Within HSE06 hybrid DFT, Bi on Ga's site in zinc-blende GaAs (F-43m) (net spin 1 μB at charge +1 and 0 μB at charge 0) is found to have a mass-weighted displacement ΔQ between the charge states (+1/0) of 1.42 amu^½ Å and a largest displacement of an atom between the charge states (+1/0) of 0.06 Å.
Within DD-r2SCAN, a Ti–H defect pair (Ti(Si)–H(i)) in 4H-SiC (Si_k site, net magnetic moment 0 μB when the charge is +1 and 1 μB when it is 0) (remark: one charge is never the lowest (negative U)) is found to have a mass-weighted displacement ΔQ between the charge states (+1/0) of 2.99 amu^½ Å and a largest displacement of an atom between the charge states (+1/0) of 0.68 Å.
Within DD-r2SCAN, a F-on-O substitution (F(O)) in θ-Al2O3 (#12) (3-coordinate O site, mean O–Al bond length 1.79 Å, spin-only moments 0 μB (charge +1) and 1 μB (charge 0), charge +1 in a higher-lying local minimum) (remark: one charge is never the lowest (negative U)) is found to have a mass-weighted displacement ΔQ between the charge states (+1/0) of 3.05 amu^½ Å and a largest displacement of an atom between the charge states (+1/0) of 0.47 Å.
Within HSE06 hybrid DFT, an Al–H defect pair (Al(Zr)–H(i)) in ordered Hf0.5Zr0.5O2 (#7) (μ_tot(q = 0) = 0 μB, μ_tot(q = -1) = 1 μB) (remark: one charge is never the lowest (negative U)) is found to have a mass-weighted displacement ΔQ between the charge states (0/-1) of 2.29 amu^½ Å and a largest displacement of an atom between the charge states (0/-1) of 0.19 Å.
Within DD-r2SCAN, Be on Ga's site in beta-Ga2O3 (C2/m) (on the Ga site with 4 O neighbours at a mean 1.84 Å, net spin 1 μB at charge 0 and 0 μB at charge -1) is found to have a mass-weighted displacement ΔQ between the charge states (0/-1) of 2.96 amu^½ Å and a largest displacement of an atom between the charge states (0/-1) of 0.40 Å.
A Bi–Cl defect pair (Bi(Si)–Cl(i)) in c-Si (μ_tot(q = +2) = 0 μB, μ_tot(q = +1) = 1 μB) was studied in r2SCAN meta-GGA (remark: one charge is never the lowest (negative U); the pair isn't bound at some charges), where its mass-weighted displacement ΔQ between the charge states (+2/+1) equals 1.99 amu^½ Å and its largest displacement of an atom between the charge states (+2/+1) equals 0.26 Å.
An Ir-on-Zr substitution (Ir(Zr)) in m-ZrO2 (μ_tot(q = +3) = 4 μB, μ_tot(q = +2) = 3 μB) was studied in r2SCAN meta-GGA (remark: the spin is unsure; one charge would lose its carrier to a band), where its mass-weighted displacement ΔQ between the charge states (+3/+2) equals 2.12 amu^½ Å and its largest displacement of an atom between the charge states (+3/+2) equals 0.17 Å.
Within HISS, a C–vacancy defect pair (C(Si)–Vac(O)) in alpha-quartz SiO2 (#154) (spin magnetic moments of 0 and 1 μB in charge states 0 and -1, respectively, metastable in charge state 0) (remark: it has rearranged away from the named sites) is found to have a mass-weighted displacement ΔQ between the charge states (0/-1) of 2.98 amu^½ Å and a largest displacement of an atom between the charge states (0/-1) of 0.30 Å.
N on O's site in hexagonal La2O3 (P-3m1) (net spin 1 μB at charge 0 and 0 μB at charge -1) was studied in r2SCAN meta-GGA, where its mass-weighted displacement ΔQ between the charge states (0/-1) equals 2.66 amu^½ Å and its largest displacement of an atom between the charge states (0/-1) equals 0.08 Å.
A Ti–H defect pair (Ti(Al)–H(i)) in wurtzite AlN (#186) (spin magnetic moments of 0 and 1 μB in charge states +2 and +1, respectively, metastable in charge state +2) was studied in HISS (remark: one charge is never the lowest (negative U); the pair isn't bound at some charges), where its mass-weighted displacement ΔQ between the charge states (+2/+1) equals 1.25 amu^½ Å and its largest displacement of an atom between the charge states (+2/+1) equals 0.11 Å.
Within r2SCAN meta-GGA, a Be–Zn defect pair (Be(Ga)–Zn(Ga)) in wurtzite GaN (#186) (μ_tot(q = +1) = 1 μB, μ_tot(q = 0) = 0 μB) (remark: one charge is never the lowest (negative U)) is found to have a mass-weighted displacement ΔQ between the charge states (+1/0) of 1.98 amu^½ Å and a largest displacement of an atom between the charge states (+1/0) of 0.19 Å.
Within HISS, Zr on Hf's site in HfO2 (Pca21) (net spin 0 μB at charge 0 and 1 μB at charge -1) is found to have a mass-weighted displacement ΔQ between the charge states (0/-1) of 1.56 amu^½ Å and a largest displacement of an atom between the charge states (0/-1) of 0.15 Å.